Calculated properties

| crystal | space group | case | experimental value | method | remark | result |
|---|---|---|---|---|---|---|
| InGa3TeSe3 | P3m1 | neutral Se-on-Ga antisite (site 2 of 3), under +2% of biaxial strain in the (0001) plane (on the ordered crystal's own axes), 32-atom cell | - | PBE+D3(BJ) | - | mean radial shift ⟨Δr⟩ of the defect's first neighbours (negative if inward) 0.188 Å; maximum displacement of a host atom from its unrelaxed position 0.751 Å |
| Bi2O2Se | I4/mmm | neutral Se-on-Bi antisite, 25-atom cell | - | PBEsol | - | mean radial shift ⟨Δr⟩ of the defect's first neighbours (negative if inward) -0.047 Å; maximum displacement of a host atom from its unrelaxed position 0.179 Å |
| monoclinic Ge2SeTe | P2_1/m, #11 | two-dimensional (2D) nanosheet, 2-layer | - | rev-vdW-DF2 | doubtful: the cells may differ in a second way, such as a distortion that only some of them made, so their differences needn't come from the stated change | energy of cleavage 0.49 J/m^2 |
| tetragonal In2GaAsP2 | P4mm, #99 | - | - | PBE | - | density ρ 5.542 g/cm³; average nearest-neighbour interatomic distance 2.582 Å; length of lattice vector a 3.907 Å; unit cell dimension c 8.560 Å; average distance between In and its 6 nearest neighbours 2.849 Å; average distance between Ga and its 6 nearest neighbours 2.873 Å |
| rock salt lithium chloride | - | - | band gap = 9.5 eV (rock-salt, approximate) | LDA | - | calculated Eg^dir 6.525 eV |
| monoclinic TaWC2 | C2/m, #12 | (010)-oriented surface, 4.7 Å slab | - | PBE | - | density of electronic states g(E) within roughly 0.2 eV on either side of the Fermi level 0.539 states/eV per atom |
| orthorhombic Ta2O5 (tantalum(V) oxide) | Cmmm, #65 | substitutional Cl on the O site (ClO) (site 3 of 3), sublattice concentration 1/20 | - | PBE | - | length of lattice vector a 3.894 Å; b 13.54 Å; unit cell dimension c 3.865 Å; mean dopant-site bond length (CN = 2) 2.476 Å; change in cell volume per atom 2.985 % |
| trigonal GeSSe | P3m1, #156 | - | - | PBE+D3(BJ) | - | volume 20.7 Å^3/atom |
| trigonal Bi5SbTe6 | P3m1, #156 | neutral vacancy on the Te sublattice (VTe) (site 3 of 6), 36-atom cell, chemical potentials of the pure elements | - | PBEsol+D3(BJ) | doubtful: it includes the strain energy of another functional's geometry | ΔEf 2.27 eV |
| trigonal SrZn2P2 | P-3m1, #164 | substitutional As on the P site (AsP), sublattice concentration 1/12 | - | PBEsol | - | length of lattice vector a 4.055 Å; unit cell dimension c 7.022 Å; mean dopant-site bond length (CN = 4) 2.523 Å; change in cell volume per atom 0.815 % |
| rhombohedral Al4Zr2C5 | R-3m, #166 | substitutional Sn on the Al site (SnAl) (site 2 of 2), 8.33% Sn substitution | - | r2SCAN | - | density of electronic states g(E) within roughly 0.4 eV on either side of the Fermi level 0.123 states/eV per atom |
| rhombohedral Sb2Se2Te | R-3m, #166 | two-dimensional (2D) nanosheet, 3-layer | - | PBE+D4 | - | electron affinity 4.67 eV |
| CdI2-type hafnium(IV) sulfide | - | two-dimensional (2D) nanosheet, 2-layer | - | r2SCAN+D3(BJ) | - | average nearest-neighbour interatomic distance 2.536 Å; z_max − z_min of the atomic positions 8.764 Å; average interlayer distance d 5.896 Å |
| orthorhombic ScIn2N3 | Immm, #71 | - | - | PBEsol | - | hole effective mass (harmonic mean over directions) 0.426 m₀; energy of mixing ΔE_mix (reference states: ScN and InN, both in space group Fm-3m) 52.03 meV atom⁻¹ |
| rhombohedral In3AlO6 | R3, #146 | neutral native O interstitial (O_i), 40-site supercell | - | PBE | - | maximum displacement of a host atom from its unrelaxed position 0.853 Å |
| In2GaPAs2 | Cm | - | - | PBE0@PBE | - | calculated bandgap energy 1.47 eV |
| cuprite dicopper oxide | - | neutral vacancy on the O sublattice (VO), supercell of 24 atoms, under oxygen-rich conditions | - | PBEsol | - | ΔEf 2.08 eV |
| triclinic SiSn | P1, #1 | neutral vacancy on the Sn sublattice (VSn) (site 1 of 6), supercell of 24 atoms, under silicon-rich conditions | - | PBE | doubtful: it includes the strain energy of another functional's geometry | ΔEf 0.89 eV |
| orthorhombic CoNiSi2 | Pmc2_1, #26 | (010)-oriented surface, 5.8 Å slab | - | PBE | - | vacuum work function 4.31 eV |
| orthorhombic Al2Cu | Immm, #71 | substitutional B on the Al site (BAl), sublattice concentration 1/18 | - | PBEsol | - | substitution energy 1.26 eV |
| trigonal Ga2NP | P3m1, #156 | (11-20)-oriented surface, 3.6 Å slab | - | LDA | doubtful: it includes the strain energy of another functional's geometry | surface energy 0.65 J/m^2 |
| rhombohedral GaIn3As4 | R3m, #160 | (11-20)-oriented surface, 6.5 Å slab | - | PBE | - | ionization energy 4.94 eV |
| tetragonal Mg2GaVP4 | I-4, #82 | neutral vacancy on the Ga sublattice (v_Ga), 32-site supercell | - | r2SCAN+D3(BJ)-ATM | - | total spin magnetic moment of the cell 3 μB; maximum spin magnetic moment on a single atom 1.012 μB |
| orthorhombic YAlSi | Cmcm, #63 | neutral vacancy on the Si sublattice (VSi), 36-atom cell, chemical potentials of the pure elements | - | PBEsol | doubtful: it includes the strain energy of another functional's geometry | ΔEf 1.71 eV |
| rhombohedral ZnGeN2 (zinc germanium dinitride) | R3m, #160 | neutral native N interstitial (N_i), 28-site supercell | - | LDA | doubtful: the moment doesn't fit the electron count, so bands are partly filled on this k-mesh | total spin magnetic moment of the cell 0.557 μB; maximum spin magnetic moment on a single atom 0.136 μB |
| tetragonal GeSi7 | P-4m2, #115 | substitutional B on the Si site (BSi) (site 4 of 4), -3% biaxial strain in the (001) plane, 1/28 doping | - | GFN1-xTB (tight binding) | - | calculated energy gap between occupied and unoccupied states 0.000 eV |
| tetragonal PbFBr | P4/nmm, #129 | substitutional S on the Br site (SBr), sublattice concentration 1/8 | - | vdW-DF | - | total spin magnetic moment of the cell 1 μB; maximum spin magnetic moment on a single atom 0.715 μB |
| BAs (boron monoarsenide) | - | neutral vacancy on the B sublattice (VB) in a sheet, 32-site supercell | - | RPBE+D3 | doubtful | vacuum work function 4.97 eV |
| Cd5S2Se2Te | I-4m2 | (100) surface, 6.5 Å film | - | SevenNet-0 (machine-learned potential) | - | surface energy 0.28 J/m^2 |
| chalcopyrite beryllium silicon nitride | - | - | - | rSCAN | - | calculated Eg^dir 4.182 eV |
| fcc indium metal | - | neutral O interstitial (O_i), 27-atom cell, chemical potentials of the pure elements | - | SevenNet-0 (machine-learned potential) | - | ΔEf -1.98 eV |
| orthorhombic LaSe (lanthanum monoselenide) | Immm, #71 | - | LaSe (NaCl type, Fm-3m): band gap = 0 eV (a metal, no gap) | PW91 | - | calculated bandgap energy 0.00 eV |